palladium ditelluride (PdTe₂) (P3̄m1), at 2 gigapascals; GGA-PBEsol; volume change: -2.704 %